First-principles data

crystal; space group; case; measured; method; remark; result
AgIn (101̄0) surface; P6/mmm; 8.2 Å thick layer; -; r2SCAN+SOC; doubtful: it includes the strain energy of another functional's geometry; surface energy γ 0.53 J m-2
CaPtGe; P21/c; (001) surface, 10.5 Å film; -; HSE06 hybrid DFT; doubtful: it includes the strain energy of another functional's geometry; surface energy γ 1.35 J m-2
BaTeS3; Pnma; (001) surface, 5.5 Å film; -; HISS; -; E_vac − E_VBM 5.60 eV
SrCa₅O₆; C2/m; Bi-on-Ca substitution (site 1 of 3), 1 in every 15 substituted; -; MACE-MPA-0 (machine-learned potential); -; energy of substitution 4.39 eV
Mg₃Y₃Rh₂Zn; P31m; Hf-on-Y substitution, 1 in every 9 substituted; -; r2SCAN meta-GGA; -; energy of substitution 0.61 eV
CdZn2Se2Te; P3m1; (11-20) surface, 6.3 Å film; -; HISS+SOC; doubtful: it includes the strain energy of another functional's geometry; surface energy γ 0.35 J m-2
BaIr₂GaSn; P4/nmm; -; -; MACE-MPA-0 (machine-learned potential); -; mean atomic volume 22.3 Å³/atom
MgRh₂Si; Cmcm; -; -; r2SCAN meta-GGA; -; "unit cell dimension a 2.989 Å; lattice parameter b 10.96 Å; cell parameter along the c axis 6.962 Å; theoretical density 7.519 g cm⁻³; mean NN distance 2.476 Å; shortest interatomic contact 2.380 Å"
ordered Cd₀.₅Zn₀.₅Se₀.₂₅Te₀.₇₅; P4̄m2; -; -; HSE06 hybrid DFT; -; "calculated maximum gap around the Fermi energy 1.614 eV; calculated HOMO-LUMO gap 1.614 eV"
Cd3Hg4Te7; Cm; Sb substituting for Hg (site 2 of 4), 1 in 8; -; HSE06 hybrid DFT; -; "calculated maximum gap around the Fermi energy 0.672 eV; calculated HOMO-LUMO gap 0.000 eV"
ordered In₀.₈₇₅Al₀.₁₂₅P₀.₂₅Sb₀.₇₅; Pm; Hf-on-In substitution (site 3 of 7), 1 in every 14 substituted; -; r2SCAN meta-GGA; doubtful; energy of substitution 0.69 eV
CsCuS; Cmcm; neutral vacant Cu site, 36-site supercell, all Δμ = 0 relative to the elemental phases; -; MACE-MPA-0 (machine-learned potential); -; energy of formation 0.46 eV
LiH₂N; -; nanosheet; -; v2-sregTM; -; electron affinity (EA) 1.36 eV
BeGePAs; I212121; -; -; HSE06 hybrid DFT; -; "calculated maximum gap around the Fermi energy 1.395 eV; calculated HOMO-LUMO gap 1.395 eV"
Ba₂N₂At (010) surface; C2/c; 6.6 Å thick layer; -; PET-MAD-S 1.6 (machine-learned potential); -; surface energy γ 0.43 J m-2
SrAgCu (100) surface; I4̄m2; 4.3 Å thick layer; -; HSE06 hybrid DFT; doubtful; electronic density of states near the Fermi level (within about 0.2 eV) 0.307 states/eV per atom
Rh₂CuAl₈; C2/m; Si-on-Al substitution (13-fold site), 1 in every 24 substituted; -; HSE06 hybrid DFT; doubtful: it includes the strain energy of another functional's geometry; energy of substitution 0.29 eV
BeZn₃S₄ (100) surface; I4̄2m; 10.5 Å thick layer; -; r2SCAN+rVV10; -; E_vac − E_VBM 6.67 eV
MgZn₂S₃; Cmc2₁; neutral vacant Zn site, 48-site supercell, all Δμ = 0 relative to the elemental phases; -; r2SCAN+D4; -; energy of formation 5.01 eV
PbCdSe₂; P6₃mc; -; -; PET-OMat-S (machine-learned potential); -; min. optical phonon freq. at Γ (imag. as negative) 11.06 cm^-1
ZrRhAs (110) surface; F4̄3m; 8.5 Å thick layer; -; r2SCAN meta-GGA; -; surface energy γ 1.80 J m-2
MgScAu2Si2; P-6m2; (11-20) surface, 6.3 Å film; -; r2SCAN+SOC; -; surface energy γ 1.39 J m-2
Nb₂V₂CN₃; P3m1; -; -; SevenNet-l3i5 (machine-learned potential); -; "Hill shear modulus 99.62 GPa; VRH Young's modulus 270.3 GPa; elastic stiffness c11 448.8 GPa; elastic stiffness c12 245.9 GPa; elastic stiffness c13 221.9 GPa; elastic stiffness c33 565.4 GPa"
NaSr3Sb2H; Immm; (100) surface, 11.8 Å film; -; r2SCAN meta-GGA; -; surface energy γ 0.94 J m-2
Ga6AlP6As; R3m; -; -; r2SCAN meta-GGA; -; "unit cell dimension a 3.879 Å; cell parameter along the c axis 66.51 Å"
Mg₂TiRh₄In; P4/mmm; neutral vacant In site, 32-site supercell, all Δμ = 0 relative to the elemental phases; -; PET-MAD-S 1.6 (machine-learned potential); -; energy of formation 3.33 eV
Mn₃Ge; P6₃/mmc; -; ordered moment 2.4 μB (D0_19, for Mn, 77 K, composition Mn3.4Ge); r2SCAN meta-GGA; -; "electronic density of states near the Fermi level (within about 0.4 eV) 0.706 states/eV per atom; spin polarization near the Fermi level -28.87 %; largest local magnetic moment (spin contribution) 3.566 μB"
LaCoZn (101̄0) surface; P6̄2m; 18.2 Å thick layer; -; SevenNet-l3i5 (machine-learned potential); -; surface energy γ 0.82 J m-2
BaAg3Sb2; C2/m; (110) surface, 13.2 Å film; -; DFT (PBEsol); -; electronic density of states near the Fermi level (within about 0.2 eV) 0.225 states/eV per atom
Co₃Ag₂; P3m1; Ni-on-Co substitution (site 5 of 6), 16.7% Ni substitution; -; DFT (PBEsol); -; "electronic density of states near the Fermi level (within about 0.4 eV) 0.888 states/eV per atom; spin polarization near the Fermi level -60.77 %; net spin magnetization integrated over the cell 9.111 μB; largest local magnetic moment (spin contribution) 1.792 μB"
SnGe9; I-4m2; Al substituting for Sn, 1 in 5; -; PET-OMat-S (machine-learned potential); -; energy of substitution -0.13 eV
Hg₃Zn₃SeTe₅; Pm; neutral Hg-on-Zn antisite defect (site 2 of 3), 24-atom simulation cell; -; r2SCAN meta-GGA; -; calculated HOMO-LUMO gap 0.154 eV